DFT results

LAK on r²SCAN geometries gives an O atom (bonded to 2 In and 1 Zn at 1.89 to 2.05 Å) (the lower in coupling of 2 such) in amorphous indium gallium zinc oxide with an atomic ratio of In:Ga:Zn = 4:2:3 (pristine structure from quench run 3) (remark: such values missed their lab check; a learned potential made the glass) a quadrupole coupling C_Q of ¹⁷O of -4.97 MHz.

LAK on r²SCAN geometries gives an O atom (bonded to 2 In and 1 Ga at 1.84 to 2.11 Å) in amorphous indium gallium zinc oxide with an atomic ratio of In:Ga:Zn = 1:3:2 (pristine structure from quench run 2) (remark: such values missed their lab check; a learned potential made the glass) a quadrupole coupling C_Q of ¹⁷O of 4.81 MHz.

HSE06 on r²SCAN geometries predicts that an O atom (bonded to 1 In, 2 Ga and 1 Zn; 2.72 Å from the defect) at interstitial H (charge -1; as a hydroxyl; nearest metals In at 2.5 Å, In at 2.6 Å, In at 2.6 Å, Ga at 2.9 Å and In at 3.0 Å) in amorphous indium gallium zinc oxide with an atomic ratio of In:Ga:Zn = 1:2:1 (remark: such values missed their lab check; a learned potential made the glass; it may ionize in a larger cell; metals trap two of the electrons, and in HSE06 such forms are almost never as stable as charge +1; includes a lasting rearrangement of the glass) has a quadrupole coupling C_Q of ¹⁷O of 3.30 MHz.

r²SCAN with semicore states gives an O atom (bonded to 3 In and 1 Zn at 2.11 to 2.29 Å) in low-density a-InGaZnO₄ (ρ = 5.24 g/cm³) (pristine structure from quench run 7) (remark: such values missed their lab check; a learned potential made the glass; the sign means little, as η is near 1) a quadrupole coupling C_Q of ¹⁷O of 3.07 MHz.

r²SCAN with semicore states predicts that an O atom (bonded to 1 Ga and 2 Zn at 1.86 to 2.02 Å) in amorphous indium gallium zinc oxide with an atomic ratio of In:Ga:Zn = 2:2:1 (pristine structure from quench run 8) (remark: such values missed their lab check; a learned potential made the glass) has a quadrupole coupling C_Q of ¹⁷O of -2.62 MHz.

DFT-r2SCAN gives an O atom (bonded to 2 In and 2 Zn; 3.68 Å from the defect) at an O vacancy (charge 0; the missing O was bonded to 1 Ga and 2 Zn; nearest metals Ga at 1.6 Å, Zn at 1.7 Å, Zn at 1.8 Å, In at 3.0 Å and Ga at 3.4 Å) in amorphous indium gallium zinc oxide with an atomic ratio of In:Ga:Zn = 5:1:3 (remark: such values missed their lab check; a learned potential made the glass; the sign means little, as η is near 1) a quadrupole coupling C_Q of ¹⁷O of -3.88 MHz and a field-gradient asymmetry η of 0.93.

HSE06 on r²SCAN geometries gives an O atom (bonded to 4 In; 2.66 Å from the defect) at an O vacancy (charge +2; the missing O was bonded to 3 In; nearest metals In at 2.2 Å, In at 2.3 Å, In at 2.3 Å, In at 3.6 Å and In at 3.6 Å) in amorphous indium gallium oxide with an atomic In:Ga ratio of 3:1 (remark: such values missed their lab check; a learned potential made the glass; the sign means little, as η is near 1) a quadrupole coupling C_Q of ¹⁷O of 2.81 MHz.

DFT-r2SCAN gives an O atom (bonded to 3 In and 1 Zn; 3.13 Å from the defect) at an O vacancy (charge 0; the missing O was bonded to 2 In and 2 Zn; nearest metals Zn at 1.6 Å, In at 1.9 Å, In at 2.2 Å, Zn at 2.4 Å and In at 3.5 Å) in amorphous In-Ga-Zn oxide (In:Ga:Zn = 2:1:1) (remark: such values missed their lab check; a learned potential made the glass) a quadrupole coupling C_Q of ¹⁷O of 1.53 MHz and a field-gradient asymmetry η of 0.13.

DFT-r2SCAN gives an O atom (bonded to 4 Zn; 3.01 Å from the defect) at interstitial H (charge +1; as a hydroxyl; nearest metals Zn at 2.5 Å, Zn at 2.5 Å, Zn at 2.6 Å, Zn at 2.6 Å and Zn at 2.6 Å) in amorphous indium zinc oxide with an atomic In:Zn ratio of 1:3 (remark: such values missed their lab check; a learned potential made the glass; includes a lasting rearrangement of the glass) a quadrupole coupling C_Q of ¹⁷O of -3.22 MHz and a field-gradient asymmetry η of 0.24.

LAK on r²SCAN geometries gives an O atom (bonded to 1 In and 2 Ga at 1.88 to 2.13 Å) (the higher in coupling of 2 such) in amorphous indium gallium oxide with an atomic In:Ga ratio of 1:5 (pristine structure from quench run 2) (remark: such values missed their lab check; a learned potential made the glass) a quadrupole coupling C_Q of ¹⁷O of 6.02 MHz.

DFT-r2SCAN gives an O atom (bonded to 4 Zn; 3.27 Å from the defect) at an O vacancy (charge 0; the missing O was bonded to 4 Zn; nearest metals Zn at 1.7 Å, Zn at 1.9 Å, Zn at 2.1 Å, Zn at 2.8 Å and Zn at 2.9 Å) in amorphous In-Zn oxide (In:Zn = 1:5) (remark: such values missed their lab check; a learned potential made the glass; it may ionize in a larger cell) a quadrupole coupling C_Q of ¹⁷O of 1.82 MHz and a field-gradient asymmetry η of 0.81.

HSE06 on r²SCAN geometries gives an O atom (bonded to 2 In and 2 Zn; 3.51 Å from the defect) at an O vacancy holding one H (charge +1; as H on metal; the missing O was bonded to 2 In and 2 Zn; nearest metals Zn at 1.8 Å, Zn at 1.9 Å, In at 2.2 Å, In at 2.6 Å and Ga at 3.4 Å) in amorphous indium gallium zinc oxide with an atomic ratio of In:Ga:Zn = 2:1:2 (remark: such values missed their lab check; a learned potential made the glass) a quadrupole coupling C_Q of ¹⁷O of -1.12 MHz.